First-principles data

Crystal; Symmetry; System; Theory; Remark; Result
Pca21-phase ZrO2 with Mo on 6.25% and vacancies on 3.12% of the cation sites, the vacancies compensating the dopant charge; -; at zero stress, one Zr29Mo2O64 SQS realization, spatially uniform switching, roles of polar and spacer layers exchanged; DFT (r2SCAN); not checked against measurements; "reaction energy of polarization switching, E_final − E_initial, without dopant rearrangement 11.5 meV per formula unit; c-axis spontaneous polarization, half the polarization change on switching 52.3 μC/cm2"
amorphous Al2O3 with 7.2 OH per nm²; -; reaction O-H* + SiMe2(tBu)(NMe2) → O-SiMe2(tBu)* + HNMe2 (SiMe2(tBu)(NMe2) = (tert-butyl)(dimethylamino)dimethylsilane), 1.11 nm² cell, gas at 10 Pa; transition-state theory on r²SCAN+rVV10; "this method missed its lab check on sticking probabilities; one patch of a glass that a learned potential made; the saddle may be that of another motion; the slab has a lower form"; "Arrhenius activation energy for reaction from the adsorbed state (250 °C) 1.30 eV; log10 of the prefactor of the reaction from the adsorbed state in s⁻¹ at 250 °C 11.0; base-10 logarithm of the unimolecular rate constant from the adsorbed state in s⁻¹ at 250 °C -1.5; log10 of the rate constant of the reverse reaction in s⁻¹ at 250 °C -5.5; log10 of the reactive uptake coefficient at 250 °C -11.1"
Si–Si oxidation reaction between the HO2⁻ anion and the SiH2(OH)–SiH2OH molecular cluster model of silicon in water; -; extra explicit H2O: 3, etchant: 1 mol/L, reaction type: multistep oxidation; B3LYP-D4/C-PCM; this method missed its lab check; Gibbs free energy rise ΔG (25 °C, between the two barrier-defining points of ωB97M-V) 42.5 kJ/mol
surface reaction SiCH3(ads) + H(ads) → CH4(ads) + Si(ads) on Si-terminated PtSi(011) (lattice parameters b < a < c); -; -; r²SCAN+rVV10//rev-vdW-DF2; not checked against measurements; Δ_rE for separately adsorbed species 0.88 eV
RuCp2 adsorbed on bare Cu2O(111); -; adsorbed as the whole molecule, 0.81 per square nanometre; r²SCAN+rVV10; -; "deformation energy of the substrate 0.38 eV; E_def(adsorbate) 0.11 eV; ΔE_int of the deformed adsorbate and slab -1.68 eV; nonlocal correlation contribution to the adsorption energy (dispersion) -0.50 eV"
gaseous VOBr3; -; name: tribromooxovanadium; ωB97M-V without VV10//ωB97X-D3(BJ); not checked against measurements; electronic contribution to the mean static polarizability 15.6 Å^3
gas-phase reaction Co(iPr-amd)2 → Co(iPr-amd) + iPr-amd; -; iPr-amd: N,N'-diisopropylacetamidinate; optB88-vdW//PBE0-D3(BJ); not checked against measurements; enthalpy of reaction at 298 K 366.1 kJ/mol
an isolated pair of neutral Ge and Re atoms; -; lowest electronic state found, classical scattering by the repulsive part of the potential, Ge striking Re at rest, by laboratory energy; scalar-relativistic r²SCAN; not checked against measurements; "nuclear contribution to the stopping cross section at 139 eV 259 eV Å²; nuclear contribution to the stopping cross section at 417 eV 497 eV Å²; nuclear contribution to the stopping cross section at 1390 eV 940 eV Å²; nuclear contribution to the stopping cross section at 4170 eV 1590 eV Å²"
peroxide O-O bond arising from self-trapping of holes (net charge +2) in the amorphous Ga2O3 network; -; averaged over VBM sites; HISS; "a learned potential made the glass; not checked against measurements, and a related check on crystals missed"; "E_c − ε(2+/0) 2.89 eV; ε(2+/0) − E_v 1.70 eV"
amorphous SiO2 with 4.1 Si-CH3 per nm²; -; reaction MoCl5 → MoCl4* + Cl* (opening one of the surface's Si-O bonds), 1.45 nm² cell, gas at 10 Pa; transition-state theory on rev-vdW-DF2//r²SCAN+rVV10; "this method missed its lab check on sticking probabilities; may include the release of crowding strain; one patch of a glass that a learned potential made; the slab may have a lower form; with estimated vibrations"; base-10 logarithm of the unimolecular rate constant from the adsorbed state in s⁻¹ at 250 °C -5.6
SF6 adsorbed on hydroxylated hexagonal La2O3(0001), with 10.0 OH per nm²; -; coverage 0.83 per nm², intact; HSE06-D3//r²SCAN+rVV10; "not checked against measurements; one of several forms of this termination; the surface is metastable, as it has a lower form; at best metastable, as a reacted form is lower in r2SCAN+rVV10"; E_ads (negative for stable adsorption) -0.35 eV
Si (Fd-3m) with Sb on 0.463% of the Si sites (2.3×10²⁰ cm⁻³); -; periodic array of neutral dopants, at the undoped r2SCAN lattice, no spin-orbit coupling; LAK on r²SCAN geometries; the same calculation in HSE06 missed its lab check; "m*_e,opt of the undoped host in the RBA at matched carrier density 0.317 m0; unscreened plasma energy of the undoped host in the rigid-band approximation at the same electron concentration 0.999 eV"
Ir(111) surface with a 1/4 ML (2×2) oxygen overlayer in fcc hollow sites; -; "C atom (in C5MoO5; bonded to O, and to O and Ir of the surface) of reacted Mo(CO)6 (split into C5MoO5 (on Ir and O) and CO (on Ir)), surface coverage 0.98 nm⁻²"; PBEsol ΔSCF on r²SCAN+rVV10 geometries; "not checked against measurements; other products may be lower"; C 1s core-level shift (work function of the adsorbate-free surface added) with respect to C bound to O and Mo in gaseous molybdenum hexacarbonyl -0.90 eV
the gas-phase dissociative electron attachment e⁻ + Si(SiCl3)Cl → SiCl + SiCl3⁻; -; -; ωB97M-V//ωB97X-D3(BJ); not checked against measurements; 0 K thermochemical limit for the reaction -0.42 eV
the gas-phase ion-pair formation e⁻ + Si(OtBu) → Si⁻ + OtBu⁺ (rearranged) + e⁻; -; -; r²SCAN-D4//ωB97X-D3(BJ); not checked against measurements; 0 K thermochemical limit for the reaction 8.86 eV
single hydrogen atom at an oxygen vacancy site in amorphous In-Ga-Zn oxide, cation ratio In:Ga:Zn = 1:3:2; -; site average; HISS; "a learned potential made the glass; not checked against measurements; some of its traps are shallow in r2SCAN, and may ionise in a larger cell"; "E_c − ε(+/-) -0.04 eV; E_c − E(+1/-1), both charge states taken after any downhill hop -0.16 eV"
Al4Mo; Cm; r2SCAN-optimized geometry with lattice parameters c < a < b; HSE06 + Boltzmann transport with a constant relaxation time; "the same calculation in r2SCAN missed its lab check on Hall coefficients for a constant mean free path; the mean Hall coefficient's sign depends on the scattering that is assumed; so anisotropic that a polycrystal's value can lie far from the mean"; orientation-averaged normal Hall coefficient at 295 K (low field, negative for n-type conduction) -3.76 ×10⁻¹⁰ m³/C
F-terminated Si(100)-(2×1) (one F per dimer atom); -; one impact of a neutral 25 eV Ar atom, incident along the normal, on a line that passes 1.31 Å from Si 2.5 Å below the top and 0.63 Å from Si 3.9 Å below the top, slab at 0 K, depths below the host's highest atom, negative above it; r²SCAN molecular dynamics; one trajectory, not a mean; "ΔE_pot at 37.4 fs 2.15 eV; ΔE_pot at 43.9 fs 5.01 eV; ΔE_pot at 54.1 fs 10.13 eV; ΔE_pot at 69.5 fs 14.09 eV; ΔE_pot at 215.6 fs 16.86 eV; ΔE_pot at 377.6 fs 12.73 eV"
gas-phase reaction SiH2(NH3) → SiH2 + NH3; -; -; a collision-limit estimate on r²SCAN-D4//PBE0-D3(BJ); not checked against measurements; "log10 of the upper limit to the high-pressure-limit rate constant (s⁻¹) at 200 °C 3.5; log10 of the upper limit to the high-pressure-limit rate constant (s⁻¹) at 300 °C 5.8; log10 of the upper limit to the high-pressure-limit rate constant (s⁻¹) at 400 °C 7.4"
second transition state in the aqueous cleavage of the Si-O bond of Si(OSiH3)(OH)2-OSiH3 (a cluster model of SiO2) by F⁻ with NH4⁺; -; "3 further explicit waters, etchant at 1 mol/L, its parts already together, associative path; at this point: Si-O breaks"; B3LYP-D4/C-PCM; -; "distance between the central Si and the leaving O 2.330 Å; imaginary frequency magnitude 200 1/cm"
β-Si3N4(0001) (NH2: 6.0 nm⁻², NH: 6.0 nm⁻²); -; band of the antisymmetric C-H stretch of CH3 bonded to Si (4 modes per cell) at the reacting site after the step N-H* + SiMe3Cl → N-SiMe2Cl* + CH4, simulation cell of 1.5 nm²; DFT (PBEsol); "not checked against measurements; the product may have lower forms"; surface-normal component of the infrared intensity per cell 3.0 km/mol
Ti5Si3; P63/mcm; 0.2 at% Ti above stoichiometry; RPBE + dilute-defect thermodynamics; the same calculation in r2SCAN missed its lab check on diffusion in compounds; "effective activation energy of Si vacancy diffusion along the c axis at 300 °C (formation + migration) 3.16 eV; effective activation energy of Ti vacancy diffusion along the c axis at 300 °C (formation + migration) 4.56 eV; Q_eff ∥ c (300 °C, Ti antisite-vacancy pair, formation + migration) 2.93 eV; effective diffusion activation energy parallel to c at 300 °C, divacancy mechanism, including formation and migration terms 4.68 eV; effective activation energy of Si interstitial diffusion along the c axis at 300 °C (formation + migration) 4.75 eV; effective activation energy of Ti interstitial diffusion along the c axis at 300 °C (formation + migration) 2.71 eV"
the reaction SiH2N(C(CH3)(NCH3))(CH3)* → Me-amd* + SiH2* on Sc/Si-terminated ScSi(010) (axes c < a < b); -; Me-amd: N,N'-dimethylacetamidinate; harmonic transition-state theory on RPBE//rev-vdW-DF2; the program warned about an electronic state; "log10(k_f/s⁻¹) at 200 °C 12.2; log10(k_f/s⁻¹) at 300 °C 12.3; log10(k_f/s⁻¹) at 400 °C 12.4; log10 k_b (s⁻¹ per site, unit coverages) at 300 °C 1.8"
extra magnesium atom in organosilicate glass (SiCOH) with one methyl group per three Si; -; charge +2 e, most stable site in each amorphous cell, cell-averaged; DFT (r2SCAN); "this method missed its lab check; the glass is a bond-switching model"; nearest-neighbour distance from Mg 2.09 Å
As in place of one Si atom 0.4 Å below the Si-terminated TaSi2(10-12) surface; -; -; rev-vdW-DF2; -; "h_As above the clean-surface top atomic plane -0.20 Å; Δr(As) relative to the lattice site 0.18 Å; As–Si nearest-neighbour distance 2.59 Å; As–Ta nearest-neighbour distance 2.71 Å; atoms-in-molecules (AIM) charge of arsenic -0.64 e; maximum host-atom displacement 0.07 Å"
an isolated pair of neutral Au atoms; -; lowest electronic state found, head-on collision, by centre-of-mass energy; scalar-relativistic PBE0; not checked against measurements; "minimum approach distance at an energy of 1 eV 2.027 Å; minimum approach distance at an energy of 3 eV 1.940 Å; minimum approach distance at an energy of 10 eV 1.773 Å; minimum approach distance at an energy of 30 eV 1.561 Å; minimum approach distance at an energy of 100 eV 1.294 Å; minimum approach distance at an energy of 300 eV 1.041 Å"
SnO2 (tetragonal, P42/mnm) with 4.17% Bi occupancy of the Sn site (1.1×10²¹ cm⁻³); -; periodic charge-neutral doping, pristine r2SCAN lattice constants, SOC not included; DFT (r2SCAN); "not checked against measurements; its carriers are neither clearly free nor bound"; "mean energy of the minority-spin Bi s level in the conduction band (above the valence band edge) 1.87 eV; bottom of the minority-spin Bi s level in the conduction band (above the valence band edge) 1.74 eV; top of the minority-spin Bi s level in the conduction band (above the valence band edge) 1.97 eV; filling of the minority-spin Bi s level in the conduction band 0.0 %; share on Bi of the minority-spin Bi s level in the conduction band 30 %"
wz-GaN:Li,Hf with 12.5% Li and 25% Hf as percentages of all cation sites; -; zero stress, single Ga30Hf12Li6N48 SQS, monodomain state; r²SCAN+rVV10; this method missed its lab check; "piezoelectric strain constant d33 29.7 pm/V; piezoelectric strain constant d31 -9.8 pm/V; piezoelectric strain constant d15 -2.6 pm/V; effective piezoelectric coefficient d33,f of a clamped film along c 16.78 pm/V"
dissociative electron ionisation of an isolated SnF4(CO) molecule into SnF4⁺, neutral CO and 2 outgoing electrons; -; -; ωB97M-V//ωB97X-D3(BJ); not checked against measurements; 0 K thermochemical limit for the reaction 14.27 eV
amorphous InGaZnO4 (cooled at 270 K/ps); -; "O atom (bonded to 1 In and 3 Zn; 3.82 Å from the defect) at interstitial H (charge -1; as H on metal; nearest metals Ga at 1.8 Å, Zn at 1.8 Å, Zn at 2.0 Å, Ga at 2.7 Å and In at 3.5 Å)"; DFT (r2SCAN); "such values missed their lab check; a learned potential made the glass; usually not the lowest form at this charge"; "¹⁷O quadrupolar coupling constant C_Q -4.76 MHz; EFG asymmetry parameter η 0.54"
neutral Ni atom interacting with a neutral Te atom in vacuum; -; putative electronic ground state; scalar-relativistic r²SCAN; -; "relative energy E_rel of the second-lowest vs. the lowest electronic configuration found at 1.4 Å 1 eV; relative energy E_rel of the second-lowest vs. the lowest electronic configuration found at 1.5 Å 1 eV; relative energy E_rel of the second-lowest vs. the lowest electronic configuration found at 1.8 Å 0.91 eV; relative energy E_rel of the second-lowest vs. the lowest electronic configuration found at 2 Å 0.56 eV; relative energy E_rel of the second-lowest vs. the lowest electronic configuration found at 2.2 Å 0.32 eV"
a single Ir adatom on bare tetragonal W2N(001), of the β-Mo2N type; -; -; rev-vdW-DF2; the surface is metastable, as it has a lower form; "d_min(adatom–N) at the saddle point of the lowest-energy hopping path 2.31 Å; height above the topmost atom of the clean surface at the saddle point of the lowest-barrier hop 1.61 Å; Bader charge at the transition state for the most favourable hop -0.56 e; magnitude of the adatom's Hirshfeld magnetic moment (spin only) at the easiest hop's transition state 0.00 μ_B"